Simulation summary

According to HSE06, SrPbFeTaO6 in F-43m, No. 216 (remark: not the ground state) has a cell volume per atom of 12.6 Å³ per atom. According to r2SCAN, β-bismuth tetratitanate (-1% uniaxial strain along [010]) has a lowest optical phonon frequency at Γ (imaginary shown as negative) of -40.57 cm-1. According to HSE06, Sr3CaS3O in Amm2, No. 38 has a hole effective mass m_h* harmonically averaged over directions of 0.779 m_0. According to rVV10, Sn2Bi2Te5 in P-3m1, No. 164 has a hole effective mass m_h* harmonically averaged over directions of 0.091 m_0, an isotropic shear modulus μ (Hill approximation) of 21.76 GPa, a Hill-averaged Young's modulus of 54.33 GPa, a C11 of 70.05 GPa and a C12 of 18.24 GPa. At the HSE06 level, In5N4Sb in R3m, No. 160 shows a cell volume per atom of 18.5 Å³ per atom. According to LDA, Si5Ge3 in P1 has a mean density of states in a window of roughly ±0.2 eV centred on E_F of 0.172 states/eV per atom. At the LDA level, Ga2SbB2P5 in Cm shows a formation energy from the elements of -0.07 eV per atom. According to HSE06, BeCd3Te4 in P3m1, No. 156 has a theoretical direct band gap of 1.811 eV. According to r2SCAN, MgHg6Te7 in R3m (-1.6% uniaxial strain along [0001]) has an energy difference ΔE with respect to the unstrained lattice of 1.458 meV atom⁻¹ and a uniaxial stress σ (positive in tension) of -0.810 GPa. At the r2SCAN level, Al4SbP3 in P21 (on the lattice of Al4SbAs3) shows a lowest optical phonon frequency at Γ (imaginary shown as negative) of 88.41 cm-1. At the r2SCAN level, ordered Sn0.5Si0.5O2 in Pmmm, No. 47 (remark: without LO-TO splitting) shows a highest-frequency Γ mode without LO–TO splitting of 933 cm-1. At the BKS (force field) level, beta-cristobalite silica in I-42d, No. 122 (-2% uniaxial strain along [110]) shows an energy difference ΔE with respect to the unstrained lattice of 0.823 meV atom⁻¹ and a uniaxial stress σ (positive in tension) of -0.607 GPa. At the r2SCAN+D3(BJ) level, Cu2HgSiSTeSe2 in Cm, No. 8 (remark: doubtful: it includes the strain energy of another functional's geometry) shows an alloy formation enthalpy from the Cm parent compounds Cu2HgSiSSe3 and Cu2HgSiSTe3 of 5.138 meV atom⁻¹. According to SevenNet-0 (machine-learned potential), ordered Mg0.25Hg0.125Zn0.625Se in P3m1, No. 156 has a lowest optical phonon frequency at Γ (imaginary shown as negative) of 15.13 cm-1. At the r2SCAN level, BePb4SSe4 in R3m, No. 160 shows a mass per unit volume of 6.103 g/cm^3, a mean nearest-neighbour distance of 2.648 Å, a lattice parameter a of 3.959 Å, a lattice parameter c of 71.30 Å and a mean Pb-site bond distance (CN = 4) of 2.993 Å. At the r2SCAN level, KAg2CuO2 in I4/mmm (on the lattice of KNa2CuO2) shows a mean density of states in a window of roughly ±0.2 eV centred on E_F of 0.083 states/eV per atom.